RPA@r²SCAN predicts that Li2Ca4PNSe2 [I4/mmm, #139] (remark: doubtful: the cell and its end members may not have kept one structure) has an enthalpy of mixing ΔH_mix from the P4/mmm end members LiCa2NSe and LiCa2PSe of -16.98 meV atom⁻¹.